Relaxed structures from a DFT study of As on Si's site at the Si core of the basal 90° Shockley partial in SiC (P63mc)

They can include metastable forms and reference structures, such as a clean host or a free molecule. Learned potentials proposed many of the starting structures, and made any amorphous part.

The defect in the dipole's cell (AsC448Si447, charge +2, net moment 1 μB), relaxed in r2SCAN:
896
Lattice="19.5527 -20.1928 -1.5565 17.7566 20.1928 1.5522 0 0 12.3107" pbc="T T T"
Si 8.974 -2.385 -0.185
C 8.889 -5.503 -0.063
C 17.578 -17.965 -0.015
Si 19.373 -17.341 -0.01
C 19.454 -15.449 -0.011
Si 15.943 -14.791 -0.012
Si 21.245 -14.824 -0.012
C 15.97 -12.903 -0.012
C 21.283 -12.922 -0.013
Si 14.208 -12.27 -0.013
Si 19.513 -12.288 -0.012
Si 24.853 -12.314 -0.02
C 14.204 -10.399 -0.013
C 19.52 -10.396 -0.011
C 24.865 -10.4 -0.014
Si 12.43 -9.785 -0.015
Si 17.743 -9.765 -0.011
Si 23.083 -9.761 -0.012
Si 28.433 -9.767 -0.016
C 12.411 -7.914 -0.019
C 17.72 -7.872 -0.01
C 23.075 -7.847 -0.008
C 28.442 -7.834 -0.009
Si 8.883 -7.35 -0.036
Si 14.171 -7.28 -0.012
Si 19.488 -7.244 -0.009
Si 24.857 -7.209 -0.008
Si 30.235 -7.212 -0.017
C 14.13 -5.404 -0.008
C 19.436 -5.351 -0.006
C 24.828 -5.289 -0.002
C 30.259 -5.289 -0.021
Si 10.644 -4.885 -0.019
Si 5.408 -4.811 -0.022
Si 15.873 -4.748 -0.005
Si 21.198 -4.713 -0.007
Si 32.082 -4.694 -0.012
Si 26.619 -4.635 0.031
C 10.653 -3.055 -0.009
C 5.489 -2.925 -0.019
C 15.775 -2.856 0.002
C 21.087 -2.813 -0.007
C 32.159 -2.784 -0.018
Si 13.987 -2.253 0.004
Si 3.789 -2.238 0.01
Si 19.261 -2.201 -0.003
Si 24.647 -2.154 0.011
Si 30.377 -2.115 -0.03
C 13.787 -0.366 0.029
C 19.058 -0.314 0
C 36.004 -0.303 -0.009
C 26.564 -2.689 0.088
C 4.053 -0.345 0.07
Si 5.932 0.243 0.122
Si 11.99 0.23 0.072
Si 27.276 0.545 0.317
Si 9.405 0.205 1.201
C 8.071 -3.027 1.362
As 25.139 0.512 1.419
C 8.968 2.096 1.413
C 20.23 -17.98 1.532
C 22.119 -15.466 1.529
C 16.806 -15.431 1.526
Si 23.921 -14.853 1.522
Si 18.587 -14.807 1.526
C 13.326 -12.88 1.527
C 18.623 -12.912 1.526
C 23.953 -12.94 1.521
Si 16.858 -12.279 1.526
Si 22.179 -12.298 1.525
C 11.549 -10.407 1.525
C 16.86 -10.397 1.526
C 22.19 -10.395 1.527
C 27.54 -10.41 1.523
Si 9.773 -9.802 1.523
Si 15.085 -9.773 1.526
Si 20.408 -9.764 1.528
Si 25.76 -9.761 1.525
C 9.764 -7.941 1.51
C 15.063 -7.892 1.525
C 20.391 -7.863 1.53
C 25.762 -7.834 1.53
Si 11.529 -7.321 1.525
Si 16.823 -7.256 1.529
Si 22.165 -7.232 1.531
Si 27.549 -7.198 1.535
C 6.256 -5.455 1.515
C 11.509 -5.462 1.529
C 16.773 -5.37 1.533
C 22.118 -5.332 1.533
C 27.557 -5.271 1.546
Si 8.029 -4.875 1.457
Si 13.241 -4.785 1.53
Si 18.525 -4.728 1.534
Si 23.889 -4.69 1.535
Si 29.386 -4.665 1.533
C 2.886 -2.87 1.541
C 13.168 -2.895 1.542
C 18.414 -2.833 1.538
C 23.777 -2.786 1.538
C 29.452 -2.761 1.532
Si 6.372 -2.357 1.526
Si 11.395 -2.309 1.526
Si 16.608 -2.217 1.544
Si 21.933 -2.183 1.537
Si 33.117 -2.176 1.526
C 1.341 -0.317 1.55
C 21.694 -0.295 1.535
C 33.354 -0.281 1.499
Si 19.885 0.33 1.543
Si 35.163 0.338 1.523
Si 29.943 0.398 1.522
C 19.727 2.221 1.544
C 24.921 2.414 1.548
Si 5.183 2.796 1.544
Si 10.753 2.757 1.515
Si 16.152 2.823 1.547
Si 21.461 2.873 1.542
Si 31.867 2.9 1.542
C 5.248 4.697 1.535
C 10.689 4.66 1.531
C 16.069 4.713 1.543
C 21.398 4.751 1.545
C 31.921 4.782 1.541
Si 7.057 5.306 1.508
Si 12.469 5.315 1.54
Si 17.836 5.357 1.543
Si 23.142 5.412 1.55
Si 28.433 5.471 1.546
C 7.077 7.229 1.527
C 12.444 7.227 1.541
C 17.799 7.251 1.543
C 23.12 7.284 1.546
C 28.427 7.327 1.541
Si 10.655 7.851 1.538
Si 16.012 7.871 1.543
Si 21.34 7.892 1.544
Si 26.652 7.924 1.546
C 10.658 9.772 1.542
C 16.007 9.765 1.544
C 21.329 9.766 1.542
C 26.644 9.779 1.537
Si 14.229 10.401 1.544
Si 19.557 10.398 1.543
Si 24.867 10.388 1.539
C 14.251 12.309 1.546
C 19.571 12.287 1.544
C 24.866 12.252 1.534
Si 16.04 12.929 1.546
Si 21.347 12.901 1.542
C 16.094 14.825 1.548
C 21.388 14.781 1.542
Si 17.892 15.45 1.549
Si 27.664 -2.111 1.602
C 11.156 -0.42 1.593
C 16.396 -0.331 1.561
Si 3.152 0.303 1.567
Si 14.569 0.286 1.585
C 3.352 2.194 1.55
C 14.384 2.178 1.551
C 30.085 2.289 1.556
Si 26.687 3.019 1.605
C 26.668 4.855 1.568
C 18.001 17.347 1.554
Si 16.255 17.994 1.551
C 28.154 -0.237 1.722
C 6.745 -0.522 1.758
C 8.277 -0.526 2.471
Si 8.807 -2.356 2.905
Si 8.882 -7.336 3.045
C 8.878 -5.478 3.02
Si 10.617 -4.829 3.049
C 24.379 -0.262 3.039
C 30.814 -0.251 3.015
Si 7.942 2.718 2.971
C 7.954 4.642 3.026
C 17.573 -17.964 3.065
Si 19.369 -17.34 3.068
C 19.452 -15.448 3.066
Si 15.954 -14.778 3.065
Si 21.243 -14.823 3.066
C 15.977 -12.896 3.066
C 21.282 -12.921 3.064
Si 14.211 -12.271 3.067
Si 19.512 -12.288 3.066
Si 24.855 -12.316 3.058
C 14.207 -10.402 3.066
C 19.52 -10.396 3.067
C 24.866 -10.401 3.064
Si 12.433 -9.79 3.064
Si 17.742 -9.766 3.067
Si 23.084 -9.761 3.066
Si 28.433 -9.766 3.064
C 12.418 -7.924 3.059
C 17.719 -7.873 3.068
C 23.076 -7.847 3.069
C 28.442 -7.833 3.074
Si 14.173 -7.281 3.063
Si 19.487 -7.244 3.069
Si 24.857 -7.21 3.069
Si 30.235 -7.212 3.075
C 14.133 -5.405 3.065
C 19.435 -5.352 3.072
C 24.831 -5.291 3.071
C 30.261 -5.29 3.084
Si 5.409 -4.816 3.064
Si 15.873 -4.746 3.072
Si 21.197 -4.714 3.073
Si 32.089 -4.701 3.074
Si 26.622 -4.637 3.074
C 5.495 -2.94 3.072
C 10.575 -2.935 3.056
C 15.771 -2.853 3.079
C 21.083 -2.816 3.076
C 32.179 -2.802 3.078
C 26.572 -2.692 3.075
Si 3.784 -2.247 3.08
Si 13.978 -2.247 3.086
Si 19.261 -2.202 3.078
Si 24.684 -2.159 3.052
Si 30.414 -2.12 3.07
C 13.701 -0.365 3.141
C 3.971 -0.35 3.109
C 19.056 -0.316 3.08
C 35.996 -0.302 3.074
Si 5.766 0.241 3.146
Si 0.504 0.322 3.093
Si 17.246 0.312 3.09
Si 22.524 0.365 3.056
Si 32.568 0.364 3.051
C 6.068 2.131 3.067
C 11.664 2.121 3.087
C 17.073 2.205 3.084
C 22.356 2.246 3.082
C 32.71 2.256 3.075
C 27.532 2.38 3.142
Si 2.489 2.83 3.092
Si 13.452 2.783 3.091
Si 18.822 2.846 3.081
Si 24.06 2.941 3.114
Si 34.49 2.874 3.075
Si 29.289 3.009 3.089
C 13.378 4.681 3.081
C 18.743 4.73 3.082
C 24.034 4.8 3.097
C 29.302 4.855 3.08
Si 9.759 5.278 3.065
Si 15.156 5.336 3.083
Si 20.497 5.378 3.083
Si 31.076 5.444 3.08
Si 25.784 5.456 3.105
C 9.758 7.208 3.075
C 15.123 7.239 3.082
C 20.465 7.263 3.083
C 25.771 7.314 3.088
Si 7.978 7.859 3.069
Si 13.333 7.86 3.082
Si 18.682 7.881 3.082
Si 23.993 7.91 3.085
Si 29.313 7.927 3.081
C 13.332 9.767 3.083
C 18.672 9.766 3.082
C 23.983 9.771 3.079
Si 11.554 10.416 3.081
Si 16.898 10.4 3.083
Si 22.21 10.394 3.081
C 11.568 12.343 3.085
C 16.918 12.298 3.084
C 22.217 12.271 3.08
Si 13.367 12.948 3.084
Si 18.699 12.919 3.084
Si 23.99 12.871 3.073
C 18.752 14.808 3.086
C 13.41 14.852 3.085
Si 20.539 15.428 3.084
Si 15.223 15.466 3.087
C 15.325 17.366 3.088
Si 18.91 17.979 3.094
Si 11.819 0.221 3.188
Si 27.885 0.574 3.427
Si 8.339 0.214 4.293
C 8.057 -3.006 4.496
Si 29.984 0.546 4.473
C 8.796 2.082 4.503
C 20.229 -17.978 4.606
Si 22.038 -17.359 4.61
C 22.118 -15.464 4.603
C 16.804 -15.433 4.605
Si 23.92 -14.851 4.596
Si 18.586 -14.808 4.606
C 13.323 -12.886 4.605
C 18.622 -12.913 4.605
C 23.953 -12.939 4.597
Si 16.858 -12.278 4.606
Si 22.179 -12.298 4.602
C 11.55 -10.408 4.602
C 16.859 -10.396 4.606
C 22.19 -10.395 4.605
C 27.539 -10.411 4.6
Si 9.774 -9.803 4.598
Si 15.085 -9.771 4.604
Si 20.409 -9.763 4.606
Si 25.76 -9.76 4.603
C 9.765 -7.943 4.583
C 15.062 -7.889 4.604
C 20.392 -7.861 4.608
C 25.76 -7.833 4.608
Si 11.528 -7.319 4.589
Si 16.823 -7.256 4.607
Si 22.168 -7.229 4.608
Si 27.544 -7.19 4.613
C 6.257 -5.461 4.597
C 11.507 -5.456 4.582
C 16.772 -5.37 4.61
C 22.125 -5.327 4.611
C 27.534 -5.248 4.624
Si 8.02 -4.866 4.556
Si 13.247 -4.796 4.604
Si 18.524 -4.729 4.612
Si 23.901 -4.683 4.611
Si 29.34 -4.616 4.608
C 2.889 -2.865 4.621
C 13.182 -2.917 4.614
C 18.413 -2.834 4.616
C 23.812 -2.769 4.608
C 29.332 -2.631 4.603
Si 11.414 -2.363 4.626
Si 6.376 -2.298 4.608
Si 16.609 -2.218 4.619
Si 21.949 -2.184 4.61
Si 33.127 -2.177 4.608
C 1.357 -0.317 4.64
C 16.408 -0.331 4.626
C 21.714 -0.297 4.597
C 33.354 -0.282 4.606
Si 14.594 0.288 4.642
Si 19.89 0.33 4.613
Si 35.161 0.339 4.616
Si 25.131 0.398 4.609
C 3.366 2.188 4.634
C 14.4 2.181 4.624
C 19.725 2.22 4.621
C 24.966 2.284 4.628
C 30.142 2.393 4.617
Si 10.683 2.684 4.599
Si 5.203 2.781 4.628
Si 16.16 2.826 4.623
Si 21.459 2.871 4.621
Si 31.9 2.943 4.614
C 10.655 4.619 4.611
C 5.256 4.687 4.615
C 16.073 4.714 4.621
C 21.397 4.75 4.622
C 26.665 4.838 4.644
C 31.941 4.811 4.617
Si 7.064 5.292 4.588
Si 12.452 5.295 4.617
Si 17.838 5.359 4.621
Si 23.139 5.42 4.628
Si 28.431 5.459 4.627
C 7.08 7.221 4.604
C 12.436 7.216 4.618
C 17.801 7.252 4.621
C 23.117 7.289 4.624
C 28.427 7.32 4.621
Si 10.653 7.852 4.615
Si 16.013 7.871 4.62
Si 21.338 7.894 4.622
Si 26.653 7.922 4.625
C 10.658 9.772 4.619
C 16.007 9.766 4.621
C 21.328 9.767 4.62
C 26.644 9.777 4.615
Si 14.23 10.404 4.621
Si 19.556 10.398 4.621
Si 24.868 10.389 4.617
C 14.25 12.312 4.623
C 19.571 12.287 4.622
C 24.867 12.256 4.611
Si 16.041 12.93 4.623
Si 21.346 12.9 4.62
C 16.094 14.826 4.625
C 21.388 14.779 4.621
Si 17.892 15.451 4.626
C 18.001 17.35 4.632
Si 16.252 17.994 4.629
Si 27.391 -2.086 4.666
C 6.593 -0.402 4.688
Si 3.18 0.298 4.666
Si 26.672 2.99 4.663
C 11.025 -0.533 4.836
C 26.894 -0.239 4.768
C 9.483 -0.554 5.513
Si 8.974 -2.384 5.97
C 17.576 -17.964 6.14
Si 19.372 -17.341 6.145
C 19.454 -15.449 6.144
Si 15.943 -14.79 6.143
Si 21.245 -14.824 6.144
C 15.97 -12.903 6.143
C 21.283 -12.922 6.142
Si 14.208 -12.269 6.143
Si 19.513 -12.288 6.143
Si 24.853 -12.314 6.136
C 14.204 -10.399 6.142
C 19.52 -10.396 6.144
C 24.865 -10.4 6.142
Si 12.43 -9.786 6.141
Si 17.743 -9.765 6.144
Si 23.083 -9.761 6.144
Si 28.433 -9.767 6.14
C 12.411 -7.914 6.136
C 17.72 -7.872 6.145
C 23.075 -7.847 6.147
C 28.441 -7.833 6.147
Si 8.883 -7.35 6.12
Si 14.171 -7.28 6.143
Si 19.488 -7.244 6.147
Si 24.857 -7.209 6.148
Si 30.234 -7.211 6.139
C 8.889 -5.503 6.092
C 14.13 -5.404 6.147
C 19.436 -5.352 6.149
C 30.257 -5.287 6.136
Si 10.644 -4.885 6.136
Si 5.408 -4.811 6.134
Si 15.873 -4.748 6.15
Si 21.198 -4.713 6.149
Si 32.081 -4.692 6.144
C 10.653 -3.055 6.147
C 5.489 -2.925 6.136
C 21.088 -2.813 6.148
C 32.156 -2.782 6.138
Si 30.372 -2.113 6.126
C 24.285 -0.265 6.121
C 36.006 -0.303 6.149
C 30.627 -0.215 6.079
Si 22.497 0.362 6.146
Si 32.503 0.377 6.124
C 11.69 2.122 6.142
Si 7.953 2.722 6.09
C 7.958 4.645 6.126
Si 9.759 5.281 6.145
Si 7.978 7.859 6.147
C 24.829 -5.291 6.154
Si 26.618 -4.636 6.184
C 15.774 -2.857 6.158
C 26.565 -2.692 6.239
Si 13.987 -2.253 6.159
Si 3.789 -2.238 6.165
Si 19.262 -2.202 6.153
Si 24.658 -2.143 6.174
C 13.786 -0.366 6.184
C 4.053 -0.346 6.226
C 19.06 -0.314 6.157
Si 11.99 0.23 6.227
Si 0.5 0.323 6.167
Si 17.238 0.312 6.169
C 6.099 2.14 6.183
C 17.071 2.204 6.164
C 22.356 2.248 6.157
C 32.696 2.259 6.153
C 27.519 2.359 6.214
Si 13.464 2.795 6.154
Si 18.822 2.844 6.162
Si 24.07 2.938 6.151
Si 34.486 2.872 6.156
Si 29.284 2.965 6.168
C 13.383 4.688 6.156
C 18.743 4.729 6.161
C 24.035 4.798 6.16
C 29.294 4.826 6.165
Si 15.159 5.339 6.157
Si 20.498 5.377 6.162
Si 31.07 5.434 6.157
Si 25.785 5.451 6.178
C 9.759 7.21 6.152
C 15.124 7.24 6.158
C 20.465 7.262 6.161
C 25.771 7.311 6.165
Si 13.334 7.859 6.156
Si 18.682 7.88 6.16
Si 23.994 7.908 6.162
Si 29.313 7.927 6.158
C 13.334 9.765 6.158
C 18.672 9.765 6.16
C 23.984 9.77 6.156
Si 11.555 10.411 6.159
Si 16.898 10.4 6.16
Si 22.21 10.393 6.158
C 11.574 12.332 6.163
C 16.918 12.298 6.162
C 22.217 12.27 6.157
Si 13.369 12.946 6.164
Si 18.7 12.919 6.161
Si 23.99 12.868 6.152
C 13.415 14.849 6.167
C 18.752 14.809 6.164
Si 20.539 15.431 6.163
Si 15.225 15.465 6.166
C 15.33 17.365 6.169
Si 18.912 17.98 6.174
Si 5.932 0.243 6.278
Si 27.235 0.557 6.448
Si 9.405 0.205 7.357
C 8.071 -3.027 7.518
Si 8.029 -4.875 7.612
Si 25.038 0.537 7.608
C 8.968 2.096 7.568
C 20.23 -17.98 7.687
C 22.119 -15.466 7.684
C 16.805 -15.432 7.681
Si 23.921 -14.853 7.677
Si 18.587 -14.807 7.682
C 13.326 -12.88 7.682
C 18.623 -12.912 7.682
C 23.953 -12.94 7.677
Si 16.858 -12.279 7.681
Si 22.179 -12.298 7.681
C 11.549 -10.408 7.681
C 16.86 -10.397 7.682
C 22.19 -10.396 7.683
C 27.54 -10.41 7.678
Si 9.773 -9.802 7.678
Si 15.085 -9.773 7.682
Si 20.408 -9.764 7.684
Si 25.76 -9.761 7.681
C 9.764 -7.941 7.666
C 15.063 -7.892 7.681
C 20.391 -7.863 7.685
C 25.761 -7.835 7.686
Si 11.529 -7.321 7.681
Si 16.823 -7.256 7.684
Si 22.165 -7.232 7.686
Si 27.548 -7.197 7.69
C 6.256 -5.455 7.67
C 11.509 -5.462 7.684
C 16.772 -5.371 7.688
C 22.118 -5.333 7.689
C 27.554 -5.27 7.702
Si 13.241 -4.785 7.685
Si 18.524 -4.728 7.689
Si 23.89 -4.689 7.691
Si 29.381 -4.661 7.688
C 2.887 -2.871 7.696
C 13.168 -2.895 7.698
C 18.414 -2.834 7.692
C 23.78 -2.786 7.693
C 29.442 -2.752 7.688
Si 6.372 -2.357 7.681
Si 11.395 -2.309 7.682
Si 16.607 -2.217 7.698
Si 21.937 -2.184 7.691
Si 33.115 -2.175 7.681
C 11.156 -0.42 7.748
C 1.342 -0.317 7.705
C 16.395 -0.331 7.715
C 21.705 -0.296 7.689
C 33.351 -0.28 7.655
Si 3.152 0.303 7.722
Si 14.569 0.286 7.739
Si 19.891 0.33 7.698
Si 35.163 0.338 7.679
Si 29.927 0.418 7.667
C 3.352 2.194 7.706
C 14.384 2.178 7.706
C 19.73 2.22 7.699
C 30.079 2.297 7.709
C 24.93 2.371 7.709
Si 5.183 2.796 7.699
Si 10.752 2.757 7.671
Si 16.152 2.823 7.702
Si 21.465 2.872 7.698
Si 31.865 2.903 7.696
C 5.248 4.697 7.691
C 10.688 4.66 7.686
C 16.069 4.713 7.698
C 21.399 4.75 7.701
C 26.669 4.844 7.724
C 31.92 4.783 7.696
Si 7.057 5.306 7.664
Si 12.469 5.316 7.695
Si 17.836 5.358 7.699
Si 23.145 5.409 7.705
Si 28.431 5.467 7.701
C 7.077 7.229 7.682
C 12.444 7.227 7.696
C 17.799 7.251 7.699
C 23.121 7.282 7.701
C 28.426 7.325 7.696
Si 10.655 7.852 7.693
Si 16.012 7.871 7.698
Si 21.341 7.891 7.699
Si 26.653 7.923 7.701
C 10.658 9.772 7.697
C 16.007 9.765 7.699
C 21.329 9.765 7.697
C 26.644 9.778 7.692
Si 14.229 10.401 7.699
Si 19.557 10.398 7.698
Si 24.867 10.387 7.694
C 14.251 12.309 7.702
C 19.572 12.287 7.699
C 24.866 12.252 7.69
Si 16.041 12.929 7.702
Si 21.347 12.901 7.697
C 16.094 14.825 7.704
C 21.389 14.781 7.698
Si 17.892 15.45 7.704
C 18.002 17.347 7.71
Si 16.255 17.994 7.707
Si 27.644 -2.116 7.755
Si 26.678 3 7.758
C 6.745 -0.522 7.913
C 28.092 -0.238 7.874
C 8.277 -0.526 8.627
Si 8.807 -2.356 9.061
Si 7.942 2.718 9.127
C 17.572 -17.964 9.219
Si 19.368 -17.34 9.223
C 19.451 -15.448 9.221
Si 15.953 -14.778 9.221
Si 21.242 -14.823 9.221
C 15.976 -12.896 9.222
C 21.281 -12.921 9.22
Si 14.211 -12.272 9.222
Si 19.512 -12.288 9.221
Si 24.855 -12.316 9.213
C 14.207 -10.402 9.221
C 19.52 -10.396 9.222
C 24.866 -10.401 9.219
Si 12.433 -9.79 9.219
Si 17.742 -9.766 9.222
Si 23.084 -9.761 9.222
Si 28.433 -9.766 9.22
C 12.418 -7.924 9.214
C 17.719 -7.874 9.223
C 23.076 -7.847 9.224
C 28.441 -7.833 9.229
Si 8.882 -7.336 9.2
Si 14.173 -7.281 9.218
Si 19.487 -7.245 9.225
Si 24.857 -7.21 9.225
Si 30.234 -7.211 9.23
C 8.878 -5.478 9.175
C 14.133 -5.405 9.22
C 19.434 -5.353 9.227
C 24.83 -5.293 9.227
C 30.259 -5.287 9.238
Si 5.409 -4.816 9.22
Si 10.617 -4.829 9.205
Si 15.872 -4.746 9.227
Si 21.196 -4.715 9.227
Si 32.087 -4.7 9.229
Si 26.62 -4.636 9.232
C 5.495 -2.94 9.228
C 10.575 -2.935 9.212
C 15.771 -2.853 9.235
C 21.082 -2.818 9.228
C 32.174 -2.799 9.232
C 26.569 -2.693 9.235
Si 3.784 -2.247 9.235
Si 13.978 -2.247 9.242
Si 19.26 -2.202 9.231
Si 24.682 -2.143 9.204
Si 30.406 -2.12 9.223
C 19.052 -0.316 9.23
C 24.412 -0.25 9.17
C 35.996 -0.302 9.229
C 30.791 -0.249 9.159
Si 0.505 0.322 9.248
Si 17.245 0.312 9.242
Si 22.536 0.364 9.213
Si 32.559 0.367 9.2
C 6.068 2.131 9.222
C 11.663 2.12 9.242
C 17.073 2.204 9.238
C 22.36 2.246 9.238
C 32.705 2.257 9.229
Si 2.489 2.83 9.247
Si 13.452 2.783 9.246
Si 18.822 2.846 9.235
Si 34.488 2.874 9.23
Si 29.285 3.011 9.248
C 7.954 4.641 9.181
C 13.378 4.681 9.236
C 18.743 4.73 9.237
C 29.301 4.854 9.236
Si 9.759 5.278 9.22
Si 15.156 5.336 9.238
Si 20.497 5.378 9.238
Si 31.075 5.444 9.235
C 9.758 7.208 9.23
C 15.123 7.239 9.237
C 20.464 7.263 9.238
C 25.772 7.311 9.244
Si 7.978 7.859 9.225
Si 13.333 7.86 9.237
Si 18.682 7.881 9.237
Si 23.994 7.909 9.239
Si 29.313 7.926 9.236
C 13.332 9.767 9.238
C 18.672 9.766 9.237
C 23.984 9.771 9.234
Si 11.553 10.416 9.237
Si 16.898 10.4 9.238
Si 22.21 10.393 9.236
C 11.568 12.344 9.24
C 16.918 12.298 9.24
C 22.217 12.271 9.235
Si 13.367 12.949 9.239
Si 18.7 12.919 9.239
Si 23.99 12.871 9.228
C 18.752 14.808 9.241
C 13.409 14.853 9.24
Si 20.539 15.428 9.239
Si 15.222 15.466 9.242
C 15.323 17.367 9.243
Si 18.911 17.979 9.249
C 13.701 -0.365 9.296
C 3.971 -0.35 9.265
Si 5.766 0.241 9.301
Si 11.819 0.22 9.343
C 27.531 2.379 9.303
Si 24.07 2.935 9.261
C 24.035 4.798 9.253
Si 25.785 5.452 9.258
Si 27.876 0.577 9.607
Si 8.339 0.214 10.448
Si 29.98 0.543 10.631
C 9.765 -7.943 10.739
Si 11.528 -7.319 10.744
C 11.507 -5.457 10.737
Si 8.02 -4.866 10.711
C 8.057 -3.006 10.651
C 21.698 -0.297 10.742
Si 25.119 0.398 10.747
C 8.796 2.082 10.658
Si 7.064 5.292 10.743
C 20.228 -17.978 10.761
Si 22.038 -17.359 10.765
C 22.118 -15.464 10.758
C 16.804 -15.434 10.76
Si 23.92 -14.851 10.752
Si 18.586 -14.808 10.761
C 13.322 -12.888 10.761
C 18.622 -12.913 10.761
C 23.953 -12.939 10.752
Si 16.858 -12.279 10.761
Si 22.178 -12.298 10.758
C 11.55 -10.407 10.757
C 16.859 -10.396 10.762
C 22.19 -10.395 10.76
C 27.539 -10.411 10.755
Si 9.774 -9.803 10.753
Si 15.085 -9.772 10.76
Si 20.409 -9.763 10.761
Si 25.76 -9.76 10.759
C 15.062 -7.889 10.759
C 20.392 -7.861 10.763
C 25.76 -7.833 10.764
Si 16.823 -7.256 10.762
Si 22.168 -7.23 10.763
Si 27.544 -7.189 10.769
C 6.257 -5.461 10.752
C 16.771 -5.37 10.765
C 22.124 -5.327 10.766
C 27.533 -5.248 10.781
Si 13.247 -4.796 10.759
Si 18.524 -4.728 10.767
Si 23.9 -4.683 10.764
Si 29.339 -4.616 10.765
C 2.889 -2.865 10.776
C 13.182 -2.917 10.769
C 18.413 -2.834 10.77
C 23.808 -2.77 10.757
C 29.332 -2.631 10.76
Si 11.414 -2.363 10.782
Si 6.376 -2.298 10.764
Si 16.609 -2.217 10.774
Si 21.943 -2.183 10.761
Si 33.126 -2.177 10.762
Si 27.39 -2.087 10.826
C 6.593 -0.402 10.843
C 1.357 -0.317 10.795
C 16.408 -0.331 10.781
C 33.348 -0.282 10.755
Si 3.18 0.298 10.822
Si 14.594 0.288 10.797
Si 19.884 0.329 10.761
Si 35.158 0.339 10.768
C 3.367 2.188 10.789
C 14.399 2.181 10.779
C 19.723 2.22 10.774
C 24.962 2.285 10.79
C 30.14 2.39 10.774
Si 10.683 2.684 10.754
Si 5.203 2.781 10.783
Si 16.16 2.826 10.777
Si 21.457 2.871 10.773
Si 31.897 2.942 10.772
Si 26.668 2.987 10.822
C 10.655 4.619 10.766
C 5.256 4.687 10.771
C 16.073 4.714 10.776
C 21.396 4.751 10.777
C 26.665 4.836 10.802
C 31.94 4.81 10.772
Si 12.452 5.295 10.772
Si 17.838 5.359 10.776
Si 23.138 5.423 10.78
Si 28.43 5.457 10.784
C 7.08 7.221 10.76
C 12.436 7.216 10.773
C 17.801 7.252 10.776
C 23.117 7.29 10.778
C 28.427 7.318 10.777
Si 10.652 7.852 10.77
Si 16.013 7.871 10.775
Si 21.338 7.894 10.776
Si 26.653 7.922 10.779
C 10.658 9.772 10.774
C 16.007 9.766 10.776
C 21.328 9.767 10.775
C 26.644 9.776 10.77
Si 14.23 10.404 10.776
Si 19.556 10.398 10.776
Si 24.868 10.389 10.771
C 14.25 12.312 10.778
C 19.571 12.287 10.777
C 24.867 12.256 10.767
Si 16.041 12.93 10.778
Si 21.346 12.9 10.775
C 16.094 14.826 10.78
C 21.388 14.779 10.776
Si 17.892 15.451 10.781
C 18.001 17.35 10.787
Si 16.252 17.994 10.784
C 11.026 -0.533 10.992
C 26.89 -0.234 10.958
C 9.483 -0.554 11.668
C 24.226 -0.274 12.245
C 30.638 -0.218 12.232
Si 7.953 2.722 12.246
Si 0.499 0.323 12.321
Si 17.238 0.312 12.323
Si 22.469 0.357 12.29
Si 32.504 0.375 12.277
C 6.099 2.14 12.339
C 11.69 2.122 12.298
C 17.07 2.204 12.319
C 22.349 2.246 12.311
C 32.698 2.258 12.308
Si 13.465 2.795 12.309
Si 18.821 2.844 12.316
Si 34.486 2.871 12.312
Si 24.054 2.951 12.296
Si 29.283 2.958 12.33
C 7.958 4.645 12.281
C 13.383 4.688 12.312
C 18.742 4.729 12.315
C 24.03 4.806 12.314
C 29.293 4.821 12.322
Si 9.759 5.281 12.3
Si 15.159 5.339 12.313
Si 20.497 5.377 12.316
Si 31.069 5.431 12.313
Si 25.783 5.454 12.331
C 9.759 7.21 12.308
C 15.125 7.24 12.314
C 20.464 7.262 12.316
C 25.77 7.313 12.32
Si 7.978 7.859 12.302
Si 13.334 7.859 12.311
Si 18.681 7.881 12.315
Si 23.993 7.91 12.317
Si 29.313 7.928 12.313
C 13.334 9.765 12.313
C 18.672 9.766 12.315
C 23.983 9.771 12.312
Si 11.556 10.411 12.314
Si 16.898 10.4 12.316
Si 22.21 10.394 12.313
C 11.574 12.332 12.318
C 16.918 12.298 12.317
C 22.217 12.271 12.313
Si 13.369 12.946 12.319
Si 18.7 12.919 12.316
Si 23.99 12.869 12.307
C 13.415 14.849 12.321
C 18.752 14.81 12.319
Si 20.539 15.431 12.318
Si 15.225 15.465 12.32
C 15.329 17.365 12.323
Si 18.912 17.98 12.329
C 27.513 2.353 12.379
